Crystal	System	Functional	Remark	Result
3-layer stack of α-In2Se3-type In2S3 (fourfold side down) in AbBcA BaAcB AbBcA stacking	sites lettered from the bottom, anions in capitals	LDA	not checked against measurements; rough, as the gap is nearly or fully closed	mean electrostatic potential at layer 2's atoms minus layer 1's (from the bottom) -782.5 mV; mean electrostatic potential at layer 3's atoms minus layer 2's (from the bottom) -755.1 mV
AbA–BcB–AbA–CaC–AbA–BcB-stacked 6-layer WSe₂ slab	sites lettered from the bottom, anions in capitals	r2SCAN+rVV10	not checked against measurements	mean electrostatic potential at layer 2's atoms minus layer 1's (from the bottom) -38.9 mV; electron transfer upward from layer 1 to layer 2 1.37 ×10¹² cm⁻²; mean electrostatic potential at layer 3's atoms minus layer 2's (from the bottom) 48.2 mV; electron transfer upward from layer 2 to layer 3 -1.48 ×10¹² cm⁻²; mean electrostatic potential at layer 4's atoms minus layer 3's (from the bottom) 48.4 mV; electron transfer upward from layer 3 to layer 4 -1.49 ×10¹² cm⁻²
6-layer stack of BN in Ab Bc Ab Bc Ca Bc stacking	sites lettered from the bottom, anions in capitals	rev-vdW-DF2	not checked against measurements	mean electrostatic potential at layer 2's atoms minus layer 1's (from the bottom) 157.0 mV; mean electrostatic potential at layer 3's atoms minus layer 2's (from the bottom) -128.8 mV; mean electrostatic potential at layer 4's atoms minus layer 3's (from the bottom) 136.7 mV; mean electrostatic potential at layer 5's atoms minus layer 4's (from the bottom) 133.9 mV; mean electrostatic potential at layer 6's atoms minus layer 5's (from the bottom) -157.1 mV